With hybrid DFT (HSE06), we obtain for the (11-20) surface of ZnIn4P4S (R3m) (8.2 Å film) an E$_{vac}$ − E$_{VBM}$ of 5.7 eV. Calculations on the (010) surface of NaO3 (Imm2) (13.5 Å film) with DFT (r2SCAN) yield a workfunction of 5.5 eV. With DFT (LDA), we obtain for a Sb-for-Ir substitution in NbIr (#123) (1 in every 16 substituted) (remark: doubtful: it includes the strain energy of another functional's geometry) a substitution energy E$_{sub}$ of 0.7 eV. Calculations on Ga7As2Sb5 (Cm) with hybrid DFT (HSE06) yield a computed gap between the highest occupied and lowest unoccupied levels of 0.101 eV. Calculations on the (10-10) surface of YCuZn (P-62m) (12.2 Å film) with r2SCAN+SOC (remark: doubtful: it includes the strain energy of another functional's geometry) yield an E$_{surf}$ of 1.6 J/m². With DFT (r2SCAN), we obtain for a (010)-oriented surface of YScFe$_2$CGe$_2$ (#8) (9.6 Å thick) (remark: doubtful) a D(E) averaged from about 0.2 eV below to about 0.2 eV above E$_F$ of 0.480 states/eV per atom, a spin polarisation in the vicinity of the Fermi level of 6.36 % and a max. atomic spin moment m$_s$ of 2.106 μB. With r2SCAN+rVV10, we obtain for a neutral Zn-on-Ni antisite (site 2 of 2) in Ni$_6$ZnSn (#187) (supercell of 24 atoms) (remark: doubtful) a spin polarisation in the vicinity of the Fermi level of -23.50 % and a net spin magnetic moment per cell of 2.343 μB. Calculations on BaNi$_3$ (#166) with r2SCAN+rVV10 yield a D(E) averaged from about 0.2 eV below to about 0.2 eV above E$_F$ of 0.846 states/eV per atom and a mean Fermi speed of 3.042 10⁵ m/s. Calculations on a (100) film of InGa3 (about 8 Å thick ({110} on the underlying tetragonal axes)) with DFT-PBEsol yield a computed energy band gap of 0.0 eV. Calculations on a Se-for-N substitution (site 2 of 2) in orthorhombic BeSiN$_2$ (#33) (1 in every 32 substituted) with DFT (r2SCAN) (remark: doubtful: the cell isn't fully relaxed) yield a net spin magnetic moment per cell of 1 μB and a max. atomic spin moment m$_s$ of 0.106 μB. Calculations on a neutral Cu-on-Al antisite (next to 3 Ag and 9 Al) in Ag3Cu2Al3 (P3m1) (32-atom cell) with DFT (r2SCAN) yield a mean outward relaxation of the nearest neighbours around the defect of -0.021 Å and a greatest distance moved by any host atom of 0.050 Å. With AM05, we obtain for a Pb-for-Ti substitution (next to 3 C) in Ti$_4$Ga$_2$CN (#164) (1 in every 16 substituted) a D(E) averaged from about 0.4 eV below to about 0.4 eV above E$_F$ of 0.431 states/eV per atom.